First-principles data

hydroxylated (0001) surface of hexagonal La2O3 with 10.0 OH groups per nm², Al atom (in CH3Al; bonded to C, and to 3 O of the surface) of the adsorbed product of the step O-H* + O-AlMe2* → (O)2AlMe* + CH4 (earlier: AlMe3 monomer binds at O-H and loses Me as CH4), coverage 0.83 × 10¹⁴ cm⁻² by HSE06 ΔSCF on r2SCAN+rVV10 geometries (remark: not checked against measurements; one of several forms of this termination; the surface is metastable, as it has a lower form; the product may have lower forms; a little less sure, as it converged slowly) -> core-level Al 2p3/2 binding-energy shift (relative to Al bonded to 3 C in gaseous AlMe3) -3.12 eV
clean Mo(110), one impact of a neutral 25 eV H atom, impacting along the normal, in-plane distances 0.87 Å from the uppermost Mo and 0.84 Å from an Mo 2.1 Å below the top, at 0 K by r2SCAN molecular dynamics (remark: one trajectory, not a mean; leaves out the loss to the electrons, which may be larger) -> closest approach of the projectile to any Mo atom 0.81 Å, greatest recoil energy of any of the slab's Mo atoms 0.93 eV
wurtzite GaN [P63mc], In on Ga's site next to Mn on Ga's site, charge 0, spin 2, about Cs symmetry, nucleus: Ga with 4 N at 1.94 to 1.95 Å, 3.15 Å from the atom with the most spin, mean of 2 alike by PBEsol on HSE06 geometries (remark: the isotropic part lacks core polarization) -> isotropic ⁶⁹Ga hyperfine coupling a 19.4 MHz, axial ⁶⁹Ga hyperfine coupling b (A∥ = a + 2b) 0.99 MHz
MgF2(110) surface, reaction Mg* + CH3CN(g) → Mg(CH3CN)* at a top Mg atom (originally bonded to 5 F), surface unit cell of 1.58 nm² by ωB97M-V//r2SCAN+rVV10 (remark: not checked against measurements) -> reaction energy of the ligand's uptake -1.22 eV
gallium antimonide-I, Be_Ga–Ga_Sb complex, charge -1, C3v symmetry, further mode above the host's phonon bands: the 2nd highest of 2, largest on a Ga with 3 Ga as neighbours by r2SCAN meta-GGA -> harmonic wavenumber 268 cm-1
tetragonal tantalum phosphide (TaP) [I41md], free-standing (001) slab, 1.14 nm thick,, asymmetric slab of 8 atomic layers, ordered O adlayer (9 atoms/nm²) on the Ta-terminated top surface by RPBE on rescaled r2SCAN geometries (remark: this method missed its lab check on elements' work functions) -> work function (mean of the top and bottom faces) 5.22 eV
hydroxylated α-Al2O3(0001) surface with 5.1 nm⁻² terminal and 5.1 nm⁻² bridging OH, reaction O-H* + MgCp2 → O-Mg(C5H5)* + CpH (first ligand exchange), 1.37 nm² surface cell by r2SCAN+rVV10 (remark: this method missed its lab check on barriers; other bonds change too) -> activation barrier (from the adsorbed state) 0.63 eV, transition-state energy (relative to the separated reactants) -0.90 eV, reverse barrier (from the adsorbed products) 0.94 eV
WSi2 (C11b) (211) twin boundary with Cu on Si sites, solute swapped for a Si atom 2.0 Å from the plane of the boundary, one per 0.85 nm² of boundary area by r2SCAN meta-GGA (remark: not checked against measurements) -> segregation energy from a substitutional site in bulk WSi2 (negative if bound) -0.08 eV
amorphous In-Ga-Zn-O (In:Ga:Zn = 1:3:6), Ga atom (bonded to 5 O at 1.89 to 1.97 Å), pristine structure from quench run 5 by r2SCAN with semicore states (remark: such values missed their lab check; a learned potential made the glass) -> quadrupole coupling C_Q of ⁷¹Ga -14.5 MHz
wurtzite-structure GaN containing 12.5 at.% beryllium and 12.5 at.% hafnium relative to total cations, fully relaxed, one Ga36Be6Hf6N48 SQS, uniform switching through the layered hexagonal (P6_3/mmc) structure by HSE06 on r2SCAN+rVV10 geometries -> calculated band gap (at the transition state) 2.2 eV
Al(CH3)3* → Al(CH3)2* + CH3* on Al-terminated Al3Ta(110) with 3.6 N(CH3)2 nm⁻² preadsorbed, 1.4 nm² surface supercell by optB88-vdW//rev-vdW-DF2 (remark: the same calculation in rev-vdW-DF2 missed its lab check on clean surfaces' barriers; the layer rearranges into a higher form than its reference, and a lower one may exist; the saddle has no imaginary mode on a rigid slab; the barrier may be too low, as DFT didn't follow the whole path; the saddle is mainly another motion than the bond's breaking) -> reverse activation barrier from the separately adsorbed products 1.01 eV
amorphous-phase Y2O3, one triplet O2 molecule, most stable location in one simulation box, center-to-nearest-atom distance in undisturbed glass: 2.05 Å, shortest O···O contact: 2.58 Å by r2SCAN on r2SCAN+rVV10 geometries (remark: not checked against measurements; a learned potential made the glass; bonds of the glass change; the search can miss sites where the gas takes an electron or reacts; the gas is partly an ion, which semilocal DFT favours) -> solution energy (from the free gas, negative if bound) 0.24 eV
N(CH3)3 release from AlH3(N(CH3)3)* on Ru(0001) precovered with 13.8 Al per nm², leaving AlH3* and N(CH3)3*, 1.02 nm² surface supercell by optB88-vdW//rev-vdW-DF2 (remark: the same calculation in rev-vdW-DF2 missed its lab check on clean surfaces' barriers; an adsorbed state may be short-lived; the surface itself rearranges; no saddle, as the path falls straight to the products) -> energy of the proposed path's top above the adsorbed reactant 0.24 eV
amorphous In-Ga oxide (In:Ga = 3:1), In atom (bonded to 5 O; 2.61 Å from the defect) at an O vacancy (charge +2; the missing O was bonded to 3 In and 1 Ga; nearest metals In at 2.0 Å, In at 2.0 Å, Ga at 2.2 Å, In at 2.6 Å and Ga at 3.7 Å) by LAK on r2SCAN geometries (remark: such values missed their lab check, which had only other elements; a learned potential made the glass) -> quadrupole coupling C_Q of ¹¹⁵In -149 MHz
InGaZnO4 (amorphous, surface OH: 6.9 nm⁻²), band of the Si-O stretch of O bonded to Ga and Si (one mode per cell) at the reacting site before the step O-SiH2(NEt2)* + H2O → O-SiH2(OH)* + HNEt2 (earlier: SiH2(NEt2)2 binds at O-H and loses NEt2 as HNEt2), 1.2 nm² supercell by rev-vdW-DF2 (remark: one small patch, and a learned potential made the glass) -> mean length of the stretching bonds 1.639 Å
the gas-phase silylation CoCl2 + SiHCl3 → Co(SiCl3)Cl + HCl by ωB97X-D3(BJ) -> activation entropy at 298 K and 1 bar (from separated reactants, quartet path) -133.7 J/(mol K), zero-point contribution to the activation enthalpy (from separated reactants, quartet path) -7.5 kJ/mol